Computed values

Fm-3m Li2Te(111) on I41/amd TiO2(112) by r²SCAN+rVV10 -> ideal work of separation 0.49 J/m^2, d_min (film–substrate) 1.90 Å, interfacial dipole shift -0.97 eV
AlGaP (12.5% Al)–InAlP (6.25% In) heterointerface, strained to Al0.125Ga0.875P (110) by HSE06 with spin–orbit coupling -> conduction-band offset (In0.0625Al0.9375P minus Al0.125Ga0.875P) -0.524 eV, valence-band offset (Al0.125Ga0.875P minus In0.0625Al0.9375P) 0.407 eV, calculated bandgap of Al0.125Ga0.875P 2.235 eV, calculated bandgap of In0.0625Al0.9375P 2.118 eV
Ir on amorphous HfSiO4 by r²SCAN with HSE06 band edges (remark: a learned potential made the glass; doubtful) -> p-type Schottky barrier height 3.609 eV
largely disordered Sc3Pt on amorphous HfSiO4 with 2 O/nm² between them by r2SCAN meta-GGA (remark: a learned potential made the glass; this method failed its lab check) -> metal gate effective work function 3.563 eV
TiAl(101)/InTaO4(−111) interface by r²SCAN+rVV10 -> metal–substrate distance 1.08 Å
3C-SiC(110) covered by Re3B by r²SCAN with HSE06 band edges (remark: this method failed its lab check) -> n-type Schottky barrier height 1.07 eV, p-type Schottky barrier height 1.15 eV
hexagonal La10Si8O3(10-10) deposited on hexagonal Hf(0001) by r²SCAN+rVV10 -> ideal work of separation 2.61 J/m^2, d_min (film–substrate) 2.77 Å, ΔΦ (La10Si8O3 relative to Hf) -1.65 eV
PdCu on 3C-SiC(110) by r2SCAN meta-GGA -> interfacial energy γ 0.93 J/m^2
Ru3Ti on amorphous SiO2 by r2SCAN meta-GGA (remark: a learned potential made the glass) -> metal gate effective work function 4.226 eV, electrode work function (WF) after interface cleavage 4.103 eV
AlRu/a-SiO2 stack by r2SCAN meta-GGA (remark: a learned potential made the glass) -> metal gate effective work function 3.988 eV, electrode work function (WF) after interface cleavage 4.225 eV, ideal work of separation with unrelaxed surfaces 0.818 J/m^2
Si(001) covered by CoSi, with interfacial Al by r²SCAN with HSE06 band edges (remark: this method failed its lab check) -> n-type Schottky barrier height 0.67 eV, p-type Schottky barrier height 0.45 eV
SnSe2/ZrNBr bilayer by r²SCAN+rVV10 -> binding energy between the layers 12.71 meV/Å², d_int 3.547 Å, dipole-induced potential step at the interface 0.048 eV
tetragonal InGaP2(112) [zincblende (110)] deposited on tetragonal ZnSnP2(110), lattice match 3 by r²SCAN+rVV10 -> work of separation W_sep 1.85 J/m^2, closest approach of atoms across the junction 2.35 Å, potential step due to the interface dipole -0.08 eV
Pt substituting for Ti at the TiGe2(010)/Ge(001) interface, 1.24 x 10^14 cm^-2 by HSE06 hybrid DFT (remark: another sort of site lies lower; an idealized interface; the same calculation in r2SCAN failed its lab check) -> n-type Schottky barrier height 0.62 eV, hole Schottky barrier height 0.13 eV
largely disordered Al3Ni/a-Al2O3 stack, with 7 interfacial O atoms per nm² by r2SCAN meta-GGA (remark: a learned potential made the glass) -> electrode work function (WF) after interface cleavage 4.518 eV
tetragonal CaHCl(001) on an orthorhombic InSbS3(001) substrate by r²SCAN+rVV10 with HSE06 band edges -> valence-band offset (CaHCl minus InSbS3) -0.73 eV, conduction-band offset (CaHCl minus InSbS3) 2.04 eV